Calculated properties

Within r2SCAN+U, chromium niobate (CrNbO4) [P2/c, No. 13] is found to have a ⟨μ_spin(Cr)⟩ including induced moments of 3 Bohr magnetons.
CaZn2IrO6 [C2/c] was studied in r²SCAN, where its ⟨μ_spin(Ir)⟩ including induced moments equals 2.7 Bohr magnetons.
Co2NiRb2S4 [Fmmm, No. 69] was studied in r²SCAN, where its ⟨μ_spin(Co)⟩ including induced moments equals 1 Bohr magnetons.
CuCoO3 [R-3] was studied in r²SCAN, where its ⟨μ_spin(Cu)⟩ including induced moments equals 1.73 Bohr magnetons.
Within r²SCAN, ScPtSr2O6 [Fm-3m, No. 225] is found to have a ⟨μ_spin(Pt)⟩ including induced moments of 0.69 Bohr magnetons.
Mo2FeKO8 [P-3m1, No. 164] was studied in r2SCAN+U, where its ⟨μ_spin(Fe)⟩ including induced moments equals 5 Bohr magnetons.
HgMnI3 [P-1] was studied in r2SCAN+U+rVV10, where its ⟨μ_spin(Mn)⟩ including induced moments equals 5 Bohr magnetons.
Within r2SCAN+U, FeCsBP3O11 [Pnma, No. 62] is found to have a ⟨μ_spin(Fe)⟩ including induced moments of 5 Bohr magnetons.
Within r2SCAN+U, CuCa5O6 [C2/m, No. 12] is found to have a ⟨μ_spin(Cu)⟩ including induced moments of 1 Bohr magnetons.
Within r2SCAN+U, FeLaBa2O6 [Fm-3m, No. 225] is found to have a ⟨μ_spin(Fe)⟩ including induced moments of 3 Bohr magnetons.
Within r2SCAN+U, Li2TlCrF6 [C2/c] is found to have a ⟨μ_spin(Cr)⟩ including induced moments of 3 Bohr magnetons.
LiTlFe2Cl8 [C2/m] was studied in r2SCAN+U+rVV10, where its ⟨μ_spin(Fe)⟩ including induced moments equals 5 Bohr magnetons.